Task: estimate the ωB97M-V/SMD//B3LYP-D4 with no outer waters result for [Bi(C₂H₆O₇P₂)(H₂O)₆]⁺ dissolved in water (dodecahedral, singlet, ligand bound by 2 phosphoryl O, protonated at alcohol O and phosphoryl O ×2; ligand, in any protonation state: 1-hydroxyethane-1,1-diphosphonate).
Answer: Wiberg bond order from Bi to the ligand's phosphoryl O 0.36, lowest Wiberg bond order from Bi to water 0.17 and highest Wiberg bond order from Bi to water 0.24